Crystal; Space group; System; Functional; Remark; Result; lab value
Li2TeI6; R-3; -; PET-MAD-S 1.6+D3(BJ) (machine-learned potential); -; volume 34.4 Å³ per atom; -
HfZrO; P3m1; -; r²SCAN; -; volume 15.7 Å³ per atom; -
Mo4Rh5Zn; P4/mmm; (110) surface, 5.8 Å film; WC; -; density of states within about 0.2 eV of the Fermi level 1.078 states/eV per atom; -
scheelite YLF(101) slab; -; film 9.3 angstroms in thickness; HISS; doubtful: the cell's symmetry or starting geometry may have kept it from a lower structure; calculated smallest direct gap 9.489 eV; bulk LiYF4 (I41/a): band gap = 10.5 eV